{"formula": "tetragonal Si2CGe", "sg": "#115", "case": "Bi on the Ge site, 1 out of 8", "xc": "DFT-PBE", "remark": "doubtful: it includes the strain energy of another functional's geometry", "substitution energy E_sub [eV]": 2.14}
{"formula": "MoSiC2", "sg": "R3m", "case": "(11-20) surface, 4.7 Å film", "xc": "DFT-PBEsol", "density of states within about 0.2 eV of the Fermi energy [states/eV per atom]": 0.419}
{"formula": "CdZnO2", "sg": "R3m", "case": "(11-20) surface, 5.1 Å film", "xc": "MACE-MPA-0 (machine-learned potential)", "surface energy σ [J m⁻²]": 0.70}
{"formula": "tetragonal ordered W0.875Mo0.125", "sg": "#115", "case": "neutral W antisite on the Mo site, 32-atom host supercell, Mo-rich regime", "xc": "DFT (LDA)", "remark": "doubtful: it includes the strain energy of another functional's geometry", "formation energy E_f [eV]": -0.13}
{"formula": "tetragonal Tl2NiSnTe4(100) slab", "sg": "#121", "case": "12.5 Å thin film", "xc": "DFT-PBEsol", "WF [eV]": 4.74}
{"formula": "trigonal AgPd2AuSn2(10-10) slab", "sg": "#164", "case": "4.0 Å thin film", "xc": "DFT (LDA)", "calculated VBM–CBM gap [eV]": 0.00}
{"formula": "cubic ordered KBr0.25Cl0.75", "sg": "#221", "xc": "DFT-PBEsol", "static dielectric constant": 5.5}
{"formula": "CsKHI", "sg": "P4mm", "case": "Te substituting for I, 1 in 8", "xc": "DFT-PBEsol", "total spin moment ms of the cell [Bohr magnetons]": 1, "highest spin magnetic moment among all atomic sites [Bohr magnetons]": 0.175}